Calculated properties

We ran r2SCAN on K<sub>3</sub>Sr<sub>2</sub>PuO<sub>6</sub> in C2/m, No. 12 and found that its magnetic moment is 0.00 μB per atom. When Pt<sub>4</sub>Cu<sub>5</sub>Ag in Pmmm, No. 47 is calculated with r2SCAN, the volume is 13.7 Å³ per atom. When Ca<sub>3</sub>Cu<sub>4</sub>Si<sub>4</sub> in Immm, No. 71 is calculated with r2SCAN, the reflectance (450 nm) is 42 %, the reflectance (550 nm) is 38 %, the reflectance (633 nm) is 36 % and the reflectance (650 nm) is 36 %. We ran r2SCAN+rVV10 on LaTiTe<sub>3</sub> in C2/m, No. 12 and found that its site moments (Ti) is 0.86 μB. When Pt<sub>7</sub>GaGe<sub>2</sub>Bi<sub>2</sub> in I4/mmm, No. 139 is calculated with r2SCAN, the wavelength (dip in reflectance) is 630 nm and the reflectance (dip in reflectance) is 56 %. We ran HSE06 on CuAlGeTe4 in I-4 and found that its calculated band gap is 0.78 eV. We ran r2SCAN on Y<sub>4</sub>MgRh<sub>5</sub> in P4/mmm, No. 123 and found that its electrons per atom (filled shells, Y 4d) is 2.0, its band centre from the Fermi level (filled shells, Y 4d) is -2.47 eV, its electrons per atom (filled shells, Rh 4d) is 8.5 and its band centre from the Fermi level (filled shells, Rh 4d) is -2.32 eV. When La<sub>2</sub>Ni<sub>3</sub>Sn<sub>5</sub> in Ibam, No. 72 is calculated with r2SCAN, the formation energy is -0.57 eV per atom. We ran r2SCAN+rVV10 on Y2BiS in R-3m and found that its mean Bader charge (Y) is 1.70 e, its mean Bader charge (Bi) is -1.69 e and its mean Bader charge (S) is -1.71 e. When TlMo<sub>3</sub>Se<sub>3</sub> in P6<sub>3</sub>/m, No. 176 is calculated with r2SCAN, the field gradient Vzz (Tl) is 3.46 ×10²¹ V/m², the field gradient's asymmetry (Tl) is 0.00, the field gradient Vzz (Mo) is -6.52 ×10²¹ V/m², the field gradient's asymmetry (Mo) is 0.75, the quadrupole coupling size (Mo) is 3.47 MHz and the highest NQR line (Mo) is 0.956 MHz. When Sc<sub>2</sub>MgPd in P4/mmm, No. 123 is calculated with r2SCAN, the width of hyperbolic range is 0.00 eV and the mean interband ε2 from 800 to 2500 nm is 28. When Rb<sub>2</sub>KEuF<sub>6</sub> in P2<sub>1</sub>/c, No. 14 is calculated with r2SCAN shifted to the HSE06 gap, the onset of direct absorption at 1 per μm is 7.29 eV, the calculated onset above band gap is 1.98 eV, the onset of direct absorption at 10 per μm is 8.34 eV, the direct absorption at 589 nm is 0.00 per μm and the efficiency of an ideal solar cell 0.5 μm thick by direct absorption is 0.0 %. We ran r2SCAN on Sr<sub>3</sub>Rh<sub>7</sub>Si<sub>2</sub> in R-3m, No. 166 and found that its elastic constant (C11) is 185 GPa, its elastic constant (C12) is 71.6 GPa, its elastic constant (C13) is 83.2 GPa, its elastic constant (C33) is 214 GPa, its elastic constant (C44) is 41.0 GPa and its elastic constant (C14) is 9.9 GPa. When Nb<sub>2</sub>Co<sub>6</sub>B in Fm-3m, No. 225 is calculated with r2SCAN, the states at the Fermi level is 0.47 per eV per atom. We ran r2SCAN on BaRu<sub>2</sub>O<sub>8</sub> in C2/m, No. 12 and found that its field gradient Vzz (Ba) is 10.0 ×10²¹ V/m², its field gradient's asymmetry (Ba) is 0.14, its quadrupole coupling size (Ba) is 57.1 MHz, its highest NQR line (Ba) is 28.6 MHz, its field gradient Vzz (Ru) is -6.78 ×10²¹ V/m² and its field gradient's asymmetry (Ru) is 0.56. We ran r2SCAN on La<sub>4</sub>PdS<sub>7</sub> in C2/m, No. 12 and found that its interband ε2 (0.5 eV) is 1.5, its interband ε2 (0.75 eV) is 2.8, its interband ε2 (1 eV) is 2.1, its interband ε2 (1.25 eV) is 2.5, its interband ε2 (1.5 eV) is 2.6 and its interband ε2 (2 eV) is 1.8. When tin diiodide in C2/m, No. 12 is calculated with r2SCAN, the r2SCAN gap without the coupling is 1.85 eV. Experiment gives it a band gap of 2.4 eV. When La<sub>3</sub>SbO<sub>7</sub> in P-1, No. 2 is calculated with r2SCAN, the gap slope with pressure is 38.4 meV/GPa, the calculated gap slope with log volume is -5.43 eV and the hydrostatic bulk modulus is 141 GPa. We ran r2SCAN on Ag<sub>3</sub>O in P-31m, No. 162 and found that its colour CIELAB (L*) is 69, its colour CIELAB (a*) is 0.00, its colour CIELAB (b*) is -4 and its colour CIELAB (C*) is 4. When Ba<sub>2</sub>Au<sub>3</sub>ZnGa<sub>4</sub> in P-4m2, No. 115 is calculated with r2SCAN, the electrons per atom (filled shells, Ba 5p) is 6.0, the band centre from the Fermi level (filled shells, Ba 5p) is -13.44 eV, the electrons per atom (filled shells, Au 5d) is 9.6, the band centre from the Fermi level (filled shells, Au 5d) is -4.92 eV, the electrons per atom (filled shells, Zn 3d) is 10 and the band centre from the Fermi level (filled shells, Zn 3d) is -7.35 eV. When CrZnAl<sub>2</sub> in P4/mmm, No. 123 is calculated with r2SCAN, the field gradient Vzz (Cr) is -0.28 ×10²¹ V/m², the field gradient's asymmetry (Cr) is 0.00, the quadrupole coupling size (Cr) is 1.02 MHz, the highest NQR line (Cr) is 0.512 MHz, the field gradient Vzz (Zn) is 2.08 ×10²¹ V/m² and the field gradient's asymmetry (Zn) is 0.00. When ordered La<sub>3</sub>IrTe<sub>1.5</sub>Se<sub>0.5</sub> in C2/m, No. 12 is calculated with r2SCAN+rVV10 (remark: metallic, and in good metals electrons carry most of the heat), the bulk over shear modulus is 2.24, the longitudinal sound speed is 3.66 km/s, the transverse sound speed is 1.94 km/s, the mean sound speed is 2.17 km/s, the Debye temperature is 206 K and the minimum lattice thermal conductivity is 0.43 W/(m K). We ran r2SCAN+rVV10 on Sr<sub>6</sub>Bi<sub>2</sub>NSe in P2<sub>1</sub>/c, No. 14 and found that its electrons per atom (filled shells, Se 4p) is 5.4 and its band centre from the Fermi level (filled shells, Se 4p) is -4.67 eV. When Sr<sub>2</sub>CuNSe in P4/mmm, No. 123 is calculated with HSE06, the calculated least direct gap is 1.65 eV and the calculated band gap with spin-orbit coupling is 0.97 eV.